Calculated properties

According to HSE06, substitutional B on the N site in hexagonal GaN (q = -1, spin S = 1/2) (remark: from a small supercell, whose images affect the defect strongly) has a shortest B–Ga distance around B (×2) of 1.98 Å, a force constant k of the B–Ga stretch (2 nearest Ga atoms) of 10.2 eV/Å², an interatomic distance r(B–Ga) to the 3rd closest Ga atom of 1.98 Å, a spring constant for stretching between boron and the 3rd closest gallium atom of 11.3 eV/Å², a d(B–Ga) for the 4th nearest Ga atom of 2.01 Å and a B–Ga stretching force constant for the 4th nearest Ga atom of 7.9 eV/Å².